Within DFT-PBEsol, Al5Co3GeRu3 (space group Cmm2, #35) is found to have an average volume per atom of 12.3 Å³ per atom.

InSc2Se (space group R3m, #160) was studied in mBEEF, where its average volume per atom equals 22.7 Å³ per atom.

Li5Ge (space group R32) was studied in DFT (r2SCAN), where its average volume per atom equals 16.0 Å³ per atom.

CHf6N5 (space group C2/m, #12) (-0.8% uniaxial strain parallel to [010]) was studied in DFT-PBEsol, where its average volume per atom equals 11.4 Å³ per atom.